Computed values

## Hf1 S4 Sn1, 2D slab
r²SCAN results
conduction band minimum below the vacuum level: 6.3 eV

## germanium monosulfide, 2D slab
GGA-PBEsol results
conduction band minimum below the vacuum level: 3.5 eV

## Bi1 La1 O1 S2, 2D slab, +1% in-plane biaxial strain
GGA-PBEsol results
conduction band minimum below the vacuum level: 4.5 eV

## Bi1 Sb1 Se3, 2D slab, -2% in-plane biaxial strain
GGA-PBEsol results
conduction band minimum below the vacuum level: 4.7 eV

## Pb2 S1 Se1, 2D slab, -0.75% in-plane biaxial strain
GGA-PBEsol results
remark: doubtful
conduction band minimum below the vacuum level: 3.1 eV

## mercurous molybdate, 2D slab
AM05 results
conduction band minimum below the vacuum level: 4.2 eV

## Ge1 Sb2 Se2 Te2, 2D slab, -1.5% in-plane biaxial strain
RPBE results
remark: doubtful
conduction band minimum below the vacuum level: 4.9 eV

## Ge2PBr, sheet, -1% biaxial strain in its plane
HSEsol results
conduction band minimum below the vacuum level: 4.1 eV

## WMoS4, sheet
r²SCAN results
conduction band minimum below the vacuum level: 4.2 eV

## lead(II) iodide, 2D slab, +1% in-plane biaxial strain
PBE0@PBE results
conduction band minimum below the vacuum level: 3.3 eV

## S8 Sn3 Ti1, 2D slab, in the unit cell of ZrSn3S8
r²SCAN results
conduction band minimum below the vacuum level: 6.0 eV

## S2 Se1 Te1 Zr2, 2D slab, +1.5% in-plane biaxial strain
r²SCAN+SOC results
remark: doubtful
conduction band minimum below the vacuum level: 5.0 eV